A defect pair of a substitutional N impurity at the O site and a substitutional N impurity at the O site in ordered Hf$_{0.5}$Zr$_{0.5}$O$_2$ (space group Pc) (polar orthorhombic phase, Hf and Zr in alternate (001) planes, charge +4, at a 4-fold site of O, C1 symmetry, local vibrational mode: the only one, mainly a stretch of N-N) was studied in r²SCAN (remark: its lab check passed, but had no case like this), where its harmonic wavenumber equals 2203 cm-1 and its harmonic wavenumber (¹⁵N in place of ¹⁴N at both of the defect's N) equals 2129 cm-1.
Within ωB97M(2) with measured sublimation enthalpies and rev-vdW-DF2's formation energy of the solid, the reaction 1/2 [NiCl2]2(g) + 3 SiH4(g) → NiSi2(s) + SiCl2(g) + 6 H2(g) (remark: the same calculation in ωB97M-V missed its lab check) is found to have a reaction enthalpy at 298 K of -1.82 eV.
Within rev-vdW-DF2//r2SCAN+rVV10, the reaction [C5H7O2]* + Zr(NMe2)4 → NMe2* + [C5H7O2]Zr(NMe2)3* (Zr(NMe2)4 = tetrakis(dimethylamido)zirconium) at a full inhibitor layer of acetylacetone (enol) (bound by Hacac → C5H7O2* + ½ H2; 3.4 per nm²), less one molecule per cell, on clean TiN(100) (supercell area of 1.78 nm²) (remark: not checked against measurements) is found to have a transition-state energy (relative to the separated reactants) of 1.15 eV and an activation barrier (from the adsorbed state) of 1.63 eV.
a (001)-oriented ferroelectric BaTiO$_3$ film (P4mm) sandwiched between short-circuited nickel-terminated NiAl(001) electrodes (16 cation planes thick, ending in TiO2 below and BaO above, CsCl-type NiAl strained to fit the film, abrupt single-domain model, polarized toward the top interface, reached by spontaneous reversal from the opposite polarity, at the interface that the polarization points away from) was studied in r2SCAN+rVV10 (remark: not checked against measurements), where its areal density of contacts from the film's O to the electrode's Ni equals 12.7 per nm², its shortest length of contacts from the film's O to the electrode's Ni equals 1.89 Å, its mean length of contacts from the film's O to the electrode's Ni equals 1.89 Å, its areal density of contacts from the film's Ti to the electrode's Ni equals 25.4 per nm², its shortest length of contacts from the film's Ti to the electrode's Ni equals 2.82 Å and its mean length of contacts from the film's Ti to the electrode's Ni equals 2.82 Å.
Within RPBE on r2SCAN geometries, Os replacing Ag at the peak of the γ-surface path for a 1/6[11-2] displacement on (111) in Ag (space group Fm-3m) (remark: not checked against measurements; this method finds another magnetic state) is found to have a segregation energy (on the site nearest the fault plane, negative if bound) of 0.098 eV and a segregation energy (on the lowest site near the fault, negative if bound) of -0.001 eV.
A defect pair of substitutional Ga and interstitial Fe in diamond cubic Si (charge 0, spin 3/2, about C3v symmetry, nucleus: Si with 1 Ga at 2.33 Å and 3 Si at 2.34 Å, 4.82 Å from the atom with the most spin) was studied in DD-PBE0 on HSE06 geometries, where its net spin on the atom (in its Voronoi cell) equals 0.020 electrons.
the gas-phase conversion of Ru(dmbd)(CO)$_2$ into RuH(dmbd)(CH$_3$)(CO)$_2$ through oxidative addition of CH$_4$ (dmbd: 2,3-dimethylbutadiene) was studied in ωB97M-V//ωB97X-D3(BJ) (remark: this method missed its lab check on activation energies), where its transition-state enthalpy at 298 K (relative to the separated reactants, singlet path, step 2 of 2) equals 52.0 kJ/mol.
A Zn atom (bonded to 4 O; to 5 O without the defect; 2.59 Å from the defect) at an O vacancy (charge 0; the missing O was bonded to 1 In, 1 Ga and 2 Zn; nearest metals In at 1.4 Å, Zn at 1.8 Å, Zn at 2.6 Å, Ga at 3.0 Å and Ga at 3.6 Å) in amorphous phase of In-Ga-Zn-O with 3:1:2 cation stoichiometry was studied in LAK on r2SCAN geometries (remark: such values missed their lab check; a learned potential made the glass), where its quadrupole coupling C_Q of ⁶⁷Zn equals -12.4 MHz.